Relaxed structures from a DFT study of CH3C(C)CH3 adsorbed on Al-terminated D023-ZrAl3(110)

They can include metastable forms and reference structures, such as a clean host or a free molecule. Learned potentials proposed many of the starting structures, and made any amorphous part.

A slab (Al66C4H6Zr18), relaxed in rev-vdW-DF2 with the first 48 atoms held:
94
Lattice="12.1265 0 0 -0.2084 12.1247 0 0 0 25" pbc="T T F"
Al 6.063 0 6
Al 0.993 1.01 6
Al 8.05 2.021 6
Al 2.979 3.031 6
Al 10.036 4.042 6
Al 4.966 5.052 6
Al -0.104 6.062 6
Al 6.952 7.073 6
Al 1.882 8.083 6
Al 8.938 9.094 6
Al 3.869 10.104 6
Al 10.925 11.114 6
Al 3.529 0.505 7.417
Zr 10.662 1.439 7.417
Zr 5.437 2.602 7.417
Al 0.444 3.537 7.417
Al 7.502 4.546 7.417
Zr 2.508 5.481 7.417
Zr 9.41 6.644 7.417
Al 4.416 7.579 7.417
Al 11.474 8.588 7.417
Zr 6.481 9.523 7.417
Zr 1.256 10.685 7.417
Al 8.389 11.62 7.417
Al 6.063 0 8.834
Al 0.993 1.01 8.834
Al 8.05 2.021 8.834
Al 2.979 3.031 8.834
Al 10.036 4.042 8.834
Al 4.966 5.052 8.834
Al -0.104 6.062 8.834
Al 6.952 7.073 8.834
Al 1.882 8.083 8.834
Al 8.938 9.094 8.834
Al 3.869 10.104 8.834
Al 10.925 11.114 8.834
Zr 3.451 0.581 10.25
Al 10.584 1.516 10.25
Al 5.515 2.525 10.25
Zr 0.522 3.46 10.25
Zr 7.423 4.623 10.25
Al 2.43 5.558 10.25
Al 9.488 6.567 10.25
Zr 4.495 7.502 10.25
Zr 11.396 8.665 10.25
Al 6.403 9.599 10.25
Al 1.334 10.608 10.25
Zr 8.467 11.543 10.25
Al 8.044 2.021 11.581
Al 10.038 4.05 11.647
Al 12.014 6.06 11.647
Al 1.881 8.088 11.581
Al 3.872 10.107 11.582
Al 5.852 12.121 11.582
Al 1.005 1.03 11.714
Al 2.961 3.019 11.714
Al 4.987 5.066 11.721
Al 6.956 7.053 11.717
Al 8.958 9.09 11.717
Al 10.911 11.093 11.721
Zr 10.65 1.437 13.04
Zr 5.423 2.583 13.04
Zr 2.511 5.493 13.04
Zr 6.482 9.521 13.048
Zr 1.275 10.7 13.04
Zr 9.445 6.609 13.152
Al 0.493 3.488 13.348
Al 3.454 0.578 13.436
Al 7.428 4.572 13.368
Al 4.487 7.513 13.395
Al 11.447 8.661 13.368
Al 8.456 11.551 13.395
Al 8.001 1.975 14.23
Al 1.927 8.132 14.23
Al 3.881 10.113 14.233
Al 5.846 12.112 14.233
Al 9.955 3.87 14.343
Al 0.066 6.146 14.343
Al 0.987 1.047 14.545
Al 2.943 3.037 14.545
Al 4.971 5.052 14.535
Al 6.926 7.043 14.517
Al 8.968 9.12 14.517
Al 10.925 11.109 14.535
C 10.531 5.542 15.217
C 9.934 6.128 16.312
H 8.257 4.74 16.453
H 11.292 7.83 16.454
C 8.783 5.496 17.056
C 10.545 7.29 17.056
H 8.054 6.242 17.413
H 9.786 8.005 17.413
H 9.181 4.995 17.958
H 11.053 6.902 17.959

A slab (Al66C4H6Zr18), relaxed in rev-vdW-DF2 with the first 48 atoms held:
94
Lattice="12.1265 0 0 -0.2084 12.1247 0 0 0 25" pbc="T T F"
Al 6.063 0 6
Al 0.993 1.01 6
Al 8.05 2.021 6
Al 2.979 3.031 6
Al 10.036 4.042 6
Al 4.966 5.052 6
Al -0.104 6.062 6
Al 6.952 7.073 6
Al 1.882 8.083 6
Al 8.938 9.094 6
Al 3.869 10.104 6
Al 10.925 11.114 6
Al 3.529 0.505 7.417
Zr 10.662 1.439 7.417
Zr 5.437 2.602 7.417
Al 0.444 3.537 7.417
Al 7.502 4.546 7.417
Zr 2.508 5.481 7.417
Zr 9.41 6.644 7.417
Al 4.416 7.579 7.417
Al 11.474 8.588 7.417
Zr 6.481 9.523 7.417
Zr 1.256 10.685 7.417
Al 8.389 11.62 7.417
Al 6.063 0 8.834
Al 0.993 1.01 8.834
Al 8.05 2.021 8.834
Al 2.979 3.031 8.834
Al 10.036 4.042 8.834
Al 4.966 5.052 8.834
Al -0.104 6.062 8.834
Al 6.952 7.073 8.834
Al 1.882 8.083 8.834
Al 8.938 9.094 8.834
Al 3.869 10.104 8.834
Al 10.925 11.114 8.834
Zr 3.451 0.581 10.25
Al 10.584 1.516 10.25
Al 5.515 2.525 10.25
Zr 0.522 3.46 10.25
Zr 7.423 4.623 10.25
Al 2.43 5.558 10.25
Al 9.488 6.567 10.25
Zr 4.495 7.502 10.25
Zr 11.396 8.665 10.25
Al 6.403 9.599 10.25
Al 1.334 10.608 10.25
Zr 8.467 11.543 10.25
Al 6.059 0.006 11.631
Al 8.045 2.006 11.613
Al 10.032 4.043 11.587
Al -0.101 6.064 11.584
Al 1.88 8.078 11.584
Al 3.861 10.102 11.58
Al 1.012 1.027 11.722
Al 2.981 3.01 11.728
Al 4.983 5.058 11.717
Al 6.94 7.056 11.72
Al 8.953 9.114 11.714
Al 10.905 11.105 11.718
Zr 10.665 1.453 13.048
Zr 9.431 6.663 13.04
Zr 6.472 9.522 13.039
Zr 1.247 10.67 13.042
Zr 2.512 5.48 13.053
Zr 5.503 2.57 13.16
Al 3.457 0.534 13.364
Al 0.525 3.467 13.418
Al 7.468 4.648 13.36
Al 4.484 7.512 13.39
Al 11.403 8.663 13.431
Al 8.433 11.584 13.359
Al 10.079 4.097 14.236
Al -0.09 6.072 14.236
Al 1.876 8.073 14.235
Al 3.822 10.062 14.231
Al 8.194 2.139 14.29
Al 5.782 11.955 14.317
Al 1.01 1.011 14.543
Al 2.977 2.996 14.548
Al 4.989 5.094 14.525
Al 6.953 7.075 14.541
Al 8.937 9.129 14.544
Al 10.89 11.122 14.55
C 6.394 1.602 15.116
H 6.913 3.994 16.308
C 6.956 1.815 16.368
H 7.243 11.856 16.757
C 7.004 3.171 17.032
C 7.353 0.687 17.293
H 7.921 3.31 17.627
H 6.151 3.253 17.732
H 8.3 0.904 17.813
H 6.582 0.564 18.076

A slab (Al66C4H6Zr18), relaxed in rev-vdW-DF2 with the first 48 atoms held:
94
Lattice="12.1265 0 0 -0.2084 12.1247 0 0 0 25" pbc="T T F"
Al 6.063 0 6
Al 0.993 1.01 6
Al 8.05 2.021 6
Al 2.979 3.031 6
Al 10.036 4.042 6
Al 4.966 5.052 6
Al -0.104 6.062 6
Al 6.952 7.073 6
Al 1.882 8.083 6
Al 8.938 9.094 6
Al 3.869 10.104 6
Al 10.925 11.114 6
Al 3.529 0.505 7.417
Zr 10.662 1.439 7.417
Zr 5.437 2.602 7.417
Al 0.444 3.537 7.417
Al 7.502 4.546 7.417
Zr 2.508 5.481 7.417
Zr 9.41 6.644 7.417
Al 4.416 7.579 7.417
Al 11.474 8.588 7.417
Zr 6.481 9.523 7.417
Zr 1.256 10.685 7.417
Al 8.389 11.62 7.417
Al 6.063 0 8.834
Al 0.993 1.01 8.834
Al 8.05 2.021 8.834
Al 2.979 3.031 8.834
Al 10.036 4.042 8.834
Al 4.966 5.052 8.834
Al -0.104 6.062 8.834
Al 6.952 7.073 8.834
Al 1.882 8.083 8.834
Al 8.938 9.094 8.834
Al 3.869 10.104 8.834
Al 10.925 11.114 8.834
Zr 3.451 0.581 10.25
Al 10.584 1.516 10.25
Al 5.515 2.525 10.25
Zr 0.522 3.46 10.25
Zr 7.423 4.623 10.25
Al 2.43 5.558 10.25
Al 9.488 6.567 10.25
Zr 4.495 7.502 10.25
Zr 11.396 8.665 10.25
Al 6.403 9.599 10.25
Al 1.334 10.608 10.25
Zr 8.467 11.543 10.25
Al 6.05 0.005 11.582
Al 8.055 2.021 11.583
Al 10.036 4.037 11.583
Al 12.017 6.075 11.582
Al 1.879 8.097 11.58
Al 3.854 10.107 11.58
Al 2.977 3.026 11.714
Al 4.978 5.071 11.716
Al 6.933 7.06 11.716
Al 8.943 9.096 11.714
Al 1.015 1.02 11.771
Al 10.916 11.092 11.772
Zr 10.629 1.472 13.019
Zr 5.464 2.609 13.036
Zr 2.495 5.501 13.041
Zr 9.403 6.617 13.036
Zr 6.46 9.535 13.041
Zr 1.237 10.705 13.184
Al 3.493 0.597 13.342
Al 11.381 8.622 13.342
Al 0.48 3.513 13.372
Al 7.432 4.614 13.415
Al 4.47 7.526 13.414
Al 8.414 11.584 13.373
Al 6.061 0.014 14.242
Al 8.053 2.03 14.237
Al 10.027 4.038 14.237
Al 12.008 6.065 14.242
Al 1.864 8.069 14.226
Al 3.883 10.122 14.226
Al 2.996 3.052 14.525
Al 4.972 5.069 14.543
Al 6.935 7.066 14.543
Al 8.917 9.076 14.525
Al 1.065 1.167 14.608
Al 10.769 11.039 14.609
C 0.41 11.518 15.399
C 1.033 10.908 16.46
H 2.917 0.167 16.559
H 11.804 9.209 16.566
C 0.474 9.691 17.152
C 2.238 11.492 17.15
H 1.262 8.952 17.376
H 2.99 10.719 17.381
H 0.046 9.993 18.126
H 1.928 11.921 18.121

A slab (Al66C4H6Zr18), relaxed in rev-vdW-DF2 with the first 48 atoms held:
94
Lattice="12.1265 0 0 -0.2084 12.1247 0 0 0 25" pbc="T T F"
Al 6.063 0 6
Al 0.993 1.01 6
Al 8.05 2.021 6
Al 2.979 3.031 6
Al 10.036 4.042 6
Al 4.966 5.052 6
Al -0.104 6.062 6
Al 6.952 7.073 6
Al 1.882 8.083 6
Al 8.938 9.094 6
Al 3.869 10.104 6
Al 10.925 11.114 6
Al 3.529 0.505 7.417
Zr 10.662 1.439 7.417
Zr 5.437 2.602 7.417
Al 0.444 3.537 7.417
Al 7.502 4.546 7.417
Zr 2.508 5.481 7.417
Zr 9.41 6.644 7.417
Al 4.416 7.579 7.417
Al 11.474 8.588 7.417
Zr 6.481 9.523 7.417
Zr 1.256 10.685 7.417
Al 8.389 11.62 7.417
Al 6.063 0 8.834
Al 0.993 1.01 8.834
Al 8.05 2.021 8.834
Al 2.979 3.031 8.834
Al 10.036 4.042 8.834
Al 4.966 5.052 8.834
Al -0.104 6.062 8.834
Al 6.952 7.073 8.834
Al 1.882 8.083 8.834
Al 8.938 9.094 8.834
Al 3.869 10.104 8.834
Al 10.925 11.114 8.834
Zr 3.451 0.581 10.25
Al 10.584 1.516 10.25
Al 5.515 2.525 10.25
Zr 0.522 3.46 10.25
Zr 7.423 4.623 10.25
Al 2.43 5.558 10.25
Al 9.488 6.567 10.25
Zr 4.495 7.502 10.25
Zr 11.396 8.665 10.25
Al 6.403 9.599 10.25
Al 1.334 10.608 10.25
Zr 8.467 11.543 10.25
Al 6.058 0.008 11.587
Al 8.049 2.021 11.585
Al 10.042 4.034 11.588
Al -0.097 6.057 11.588
Al 1.882 8.084 11.584
Al 3.86 10.109 11.587
Al 4.975 5.062 11.721
Al 6.942 7.063 11.721
Al 8.948 9.104 11.721
Al 10.915 11.105 11.721
Al 1.017 1.034 11.766
Al 2.957 3.007 11.766
Zr 10.649 1.439 13.046
Zr 5.452 2.604 13.044
Zr 2.509 5.494 13.046
Zr 1.254 10.671 13.044
Zr 9.43 6.624 13.05
Zr 6.46 9.543 13.051
Al 3.471 0.561 13.342
Al 0.499 3.483 13.334
Al 7.45 4.611 13.412
Al 4.482 7.528 13.412
Al 11.408 8.639 13.412
Al 8.441 11.556 13.412
Al 8.05 2.021 14.228
Al 1.882 8.083 14.228
Al 6.058 0.019 14.25
Al 10.039 4.025 14.251
Al -0.088 6.06 14.25
Al 3.85 10.109 14.25
Al 5.001 5.087 14.537
Al 6.952 7.073 14.528
Al 8.938 9.094 14.528
Al 10.89 11.079 14.537
Al 0.903 0.933 14.699
Al 3.056 3.122 14.697
C 2.024 1.984 15.928
C 2.105 1.909 17.279
H 0.592 0.362 17.49
H 3.633 3.445 17.477
C 1.274 0.963 18.109
C 3.043 2.758 18.101
H 1.918 0.274 18.682
H 3.744 2.126 18.676
H 2.486 3.357 18.843
H 0.671 1.514 18.852
